With r2SCAN, we obtain for the Mo_Cu–Cl_Cu defect pair in Cu (#225) (supercell of 108 sites, pair distance 2.44 Å, ideal sites 2.53 Å apart, 4 shared host neighbours) a shortest chlorine-copper distance of 2.55 Å and an off-center displacement of Cl of 0.07 Å.